First-principles data

Crystal & Space group & Case & Method & Density of states within about 0.2 eV of the Fermi energy [states/eV per atom] \\
\hline
Mg6AgSn & P4/mmm & lattice parameters set to Mg6InSn values & HSE06 & 0.370 \\
ordered SnSSe0.5Te0.5 & P3m1 & - & LDA & 0.236 \\